Simulation summary

Ga1 N1 [P6$_3$mc], periodically ordered alloy containing 1 Be_Ga per 8 Ga lattice sites, wurtzite structure, neutral Ga7BeN8 cell of symmetry P3m1, in tension along [0001], other stresses relaxed | DFT-r2SCAN | volume change at 9.7% tensile strain 6.6 % | volume change at 10% tensile strain 7.6 % | volume change at 12.5% tensile strain 10.0 %
Si [Fd-3m], ordered alloy with Pb on 1 of 16 Si sites, neutral Si15Pb cell of symmetry F-43m, in shear on (111) along [11-2], other stresses relaxed | DFT-r2SCAN | shear-induced dilatation at 21% shear strain -1.7 % | shear-induced dilatation at 24.5% shear strain -2.4 % | shear-induced dilatation at 28% shear strain -3.0 % | shear-induced dilatation at 31.5% shear strain -3.8 % | shear-induced dilatation at 35% shear strain -4.8 % | shear-induced dilatation at 38.5% shear strain -5.7 %
TaN [P-6m2], WC-type structure, in tension along [10-11], other stresses relaxed | DFT-r2SCAN | volume change at 1% tensile strain 0.6 % | volume change at 2.5% tensile strain 1.4 % | volume change at 5% tensile strain 2.9 % | volume change at 7.5% tensile strain 4.4 % | volume change at 10% tensile strain 5.8 % | volume change at 11.7% tensile strain 6.6 %
Al [Fm$\bar{3}$m], under a constant hydrostatic tension of 2 GPa, in tension along [100], other stresses relaxed, stress and strain counted from the hydrostatic state | DFT-r2SCAN | volume change at 1% tensile strain 0.4 % | volume change at 2.5% tensile strain 1.0 % | volume change at 5% tensile strain 2.2 % | volume change at 7.5% tensile strain 3.5 % | volume change at 10% tensile strain 5.0 % | volume change at 12.5% tensile strain 6.6 %
Al1 N1 [P6$_3$mc], wurtzite structure, under a constant hydrostatic tension of 2 GPa, in tension along [0001], other stresses relaxed, stress and strain counted from the hydrostatic state | DFT-r2SCAN | volume change at 1% tensile strain 0.6 % | volume change at 2.5% tensile strain 1.7 % | volume change at 5% tensile strain 3.5 % | volume change at 7.5% tensile strain 5.5 % | volume change at 10% tensile strain 7.6 % | volume change at 12.5% tensile strain 9.8 %
SiO2 [P3121], α-quartz structure, in tension along [2-1-13], other stresses relaxed | DFT-r2SCAN (remark: the indices depend on the axes' setting, which may be turned 180° about c from the usual one) | volume change at 7.2% tensile strain 6.8 % | volume change at 7.5% tensile strain 6.9 % | volume change at 8.8% tensile strain 7.1 % | volume change at 10% tensile strain 7.3 % | volume change at 12.5% tensile strain 7.9 % | volume change at 15% tensile strain 8.3 %
N1 Ti1 [Fm$\bar{3}$m], in tension along [111], other stresses relaxed | DFT-r2SCAN (remark: past the first instability in r2SCAN) | volume change at 17.5% tensile strain 10.7 % | volume change at 20% tensile strain 12.5 % | volume change at 22.5% tensile strain 14.5 % | volume change at 25% tensile strain 16.4 % | volume change at 27.5% tensile strain 18.5 % | volume change at 30% tensile strain 20.6 %
Co1 Si2 [Fm$\bar{3}$m], fluorite-type structure, in tension along [100], other stresses relaxed | DFT-r2SCAN (remark: run without spin, though a magnetic state lies lower at the highest stress; past the first instability in r2SCAN) | volume change at 30% tensile strain 10.7 % | volume change at 32.5% tensile strain 12.2 % | volume change at 35% tensile strain 13.5 % | volume change at 37.5% tensile strain 15.0 % | volume change at 40% tensile strain 16.4 % | volume change at 42.5% tensile strain 17.9 %
Ga2O3 [C2/m], β-gallia-type structure, axes b < c < a, β = 104°, in tension along [001], other stresses relaxed | DFT-r2SCAN | volume change at 8.1% tensile strain 0.5 % | volume change at 8.4% tensile strain -0.3 % | volume change at 8.8% tensile strain -1.1 % | volume change at 10% tensile strain -3.4 %
C1 Si1 [P6$_3$mc], 4H polytype, in shear on (11-20) along [0001], other stresses relaxed | DFT-r2SCAN (remark: past the first instability in r2SCAN) | shear-induced dilatation at 35% shear strain -0.7 % | shear-induced dilatation at 36.5% shear strain -0.6 % | shear-induced dilatation at 38.5% shear strain 0.1 %
As1 Ga1 [F$\bar{4}$3m], under a constant hydrostatic pressure of 8 GPa, in tension along [100], other stresses relaxed, stress and strain counted from the hydrostatic state | DFT-r2SCAN | volume change at 15% tensile strain 5.5 % | volume change at 17.5% tensile strain 6.7 % | volume change at 20% tensile strain 8.0 % | volume change at 22.5% tensile strain 9.1 % | volume change at 25% tensile strain 9.9 %
N4 Si3 [P6$_3$/m], β-Si3N4-type structure, in tension along [10-10], other stresses relaxed | DFT-r2SCAN | volume change at 22.5% tensile strain 13.7 %
Al1 Ru1 [Pm$\bar{3}$m], in tension along [110], other stresses relaxed | DFT-r2SCAN (remark: run without spin, though a magnetic state lies lower at the highest stress; past the first instability in r2SCAN) | volume change at 32.5% tensile strain 21.8 %
Ir [Fm$\bar{3}$m], in tension along [210], other stresses relaxed | DFT-r2SCAN | volume change at 1% tensile strain 0.5 % | volume change at 2.5% tensile strain 1.3 % | volume change at 5% tensile strain 2.5 % | volume change at 7.5% tensile strain 3.7 %
Si2 Ti1 [Fddd], C54 structure, axes b < a < c, in biaxial tension in (100), equal strains in the plane, free along its normal | DFT-r2SCAN (remark: past the first instability in r2SCAN) | dilatation (V − V$_0$)/V$_0$ at ε$_{biaxial}$ = 10% 19.1 % | dilatation (V − V$_0$)/V$_0$ at ε$_{biaxial}$ = 12% 22.5 % | dilatation (V − V$_0$)/V$_0$ at ε$_{biaxial}$ = 14% 25.4 % | dilatation (V − V$_0$)/V$_0$ at ε$_{biaxial}$ = 16% 26.3 %
Mo [Im$\bar{3}$m], in shear on (123) along [11-1], other stresses relaxed | DFT-r2SCAN | shear-induced dilatation at 1.4% shear strain 0.0 % | shear-induced dilatation at 3.5% shear strain 0.1 % | shear-induced dilatation at 7% shear strain 0.2 % | shear-induced dilatation at 10.5% shear strain 0.5 % | shear-induced dilatation at 14% shear strain 0.9 % | shear-induced dilatation at 17.5% shear strain 1.3 %
NiAl [Pm-3m], in compression along [110], other stresses relaxed | DFT-r2SCAN | ΔV/V$_0$ at a compressive strain of 12% -1.8 % | ΔV/V$_0$ at a compressive strain of 14% -1.5 %
As1 B1 [F$\bar{4}$3m], in shear on (111) along [-1-12], other stresses relaxed | DFT-r2SCAN | shear-induced dilatation at 21% shear strain 1.0 % | shear-induced dilatation at 24.5% shear strain 1.4 % | shear-induced dilatation at 25.8% shear strain 1.7 % | shear-induced dilatation at 28% shear strain 2.2 % | shear-induced dilatation at 31.5% shear strain 3.7 %
Ru [P6$_3$/mmc], in biaxial tension in (10-10), equal strains in the plane, free along its normal | DFT-r2SCAN (remark: past the first instability in r2SCAN) | dilatation (V − V$_0$)/V$_0$ at ε$_{biaxial}$ = 15% 19.5 % | dilatation (V − V$_0$)/V$_0$ at ε$_{biaxial}$ = 16% 19.8 %
Al2 O3 [R$\bar{3}$c], corundum-type structure, in shear on (0001) along [-1100], other stresses relaxed | DFT-r2SCAN | shear-induced dilatation at 1.4% shear strain 0.0 % | shear-induced dilatation at 3.5% shear strain 0.1 % | shear-induced dilatation at 7% shear strain 0.4 % | shear-induced dilatation at 10.5% shear strain 1.0 % | shear-induced dilatation at 14% shear strain 1.9 % | shear-induced dilatation at 17.5% shear strain 3.1 %